Simulation summary

4H-SiC, Be_Si defect, 4H polytype, charge -2, on the Si site with 4 C at 1.89 to 1.90 Å, atom: Si with 4 C at 1.83 to 1.91 Å, 3.0 Å from the defect by PBEsol ΔSCF on r²SCAN geometries (remark: such values missed their lab check; the frozen core may make Si's shifts 10 to 20% too large) -> Si 2p core-level shift relative to the same site in the perfect crystal -0.94 eV, Si 2p core-level binding energy shift relative to the average over Si sites in the perfect crystal -0.92 eV
zinc-blende GaP (F-43m), S on P's site next to a vacancy of Ga, charge 0, spin 1, about C3v symmetry, nucleus: P with 4 Ga at 2.36 to 2.38 Å, 3.93 Å from the atom with the most spin, mean of 6 alike by HSE06 (remark: the isotropic part lacks core polarization) -> isotropic ³¹P hyperfine coupling constant 14.2 MHz, dipolar ³¹P hyperfine coupling T (A∥ = A_iso + 2T) 8.06 MHz
the gas-phase protolysis MoO(OH)2Cl2 + H2O → MoO(OH)3Cl + HCl by ωB97X-D3(BJ) -> ΔS‡(298 K, 1 bar) relative to separated reactants on the singlet surface -154.4 J/(mol K), zero-point vibrational energy contribution to the enthalpy of activation from separated reactants along the singlet path -2.8 kJ mol⁻¹
amorphous GaZnO_x (Ga/Zn = 2/1), O atom (neighbours Ga at 1.86 Å (which has 4 O), Zn at 2.03 Å (4 O), Zn at 2.05 Å (4 O), Zn at 2.11 Å (5 O)), defect-free, quenched sample 5, 1 eV broadening, energy scale calibrated to ZnO's measured peak by LAK with a full core hole on r²SCAN geometries (remark: not checked against measurements; a learned potential made the glass) -> absolute height of the 1st of 2 peaks in the oxygen K-edge absorption spectrum 1.20 Mb, O K-edge XAS peak cross-section (peak 2 of 2) 0.68 Mb